Simulation summary

Q: What does DD-PBE0 on HSE06 geometries give for the V_O–Ga_Ge complex in rutile GeO₂ in P4₂/mnm (charge 0, spin 1/2, about Cs symmetry, nucleus: O with 3 Ge at 1.86 to 1.91 Å, 1.91 Å from the atom with the most spin) (remark: this charge is never the stable one)?
A: The ¹⁷O Fermi contact term is -52.7 MHz, the ¹⁷O dipolar hyperfine coupling T (A∥ = a_iso + 2T) is -7.95 MHz, the ¹⁷O C_Q is 8.03 MHz and the Voronoi atomic spin population ρ is 0.051 electrons.

Task: estimate the DD-PBE0 on HSE06 geometries result for the Li_Zn–Ag_Zn complex in B4 ZnO (charge 0, spin 1, about Cs symmetry, nucleus: O with 3 Zn at 1.95 to 1.99 Å and 1 Ag at 2.12 Å, 2.12 Å from the atom with the most spin, mean of 2 alike).
Answer: ¹⁷O Fermi contact term -10.6 MHz, ¹⁷O dipolar hyperfine coupling T (A∥ = a_iso + 2T) -11.4 MHz, ¹⁷O C_Q -2.13 MHz and Voronoi atomic spin population ρ 0.170 electrons

Q: What does DFT-HSE06 give for vanadium (V, which isn't a vacancy) on Zr's site in monoclinic ZrO2 in P21/c (charge +2, spin 1/2, about C1 symmetry, nucleus: O with 1 V at 1.85 Å and 3 Zr at 2.32 to 2.89 Å, 2.42 Å from the atom with the most spin) (remark: a lower, rearranged state exists)?
A: The ¹⁷O Fermi contact term is -23.9 MHz, the ¹⁷O dipolar hyperfine coupling T (A∥ = a_iso + 2T) is -19.0 MHz, the ¹⁷O C_Q is 2.25 MHz, the asymmetry parameter η is 0.55, the Voronoi atomic spin population ρ is 0.117 electrons and the local s-channel spin population (PAW-sphere projection) is 0.004 electrons.

Task: estimate the r²SCAN on HSE06 geometries result for the Ge_Al–Ca_Al complex in α-Al₂O₃ (charge -1, spin 1/2, about C3 symmetry, nucleus: O with 3 Al at 1.82 to 1.94 Å and 1 Ge at 2.05 Å, 2.05 Å from the atom with the most spin, mean of 3 alike) (remark: this charge is never the stable one; in a test radical the isotropic part was over 25% off the all-electron value).
Answer: ¹⁷O Fermi contact term -134 MHz and ¹⁷O dipolar hyperfine coupling T (A∥ = a_iso + 2T) -19.0 MHz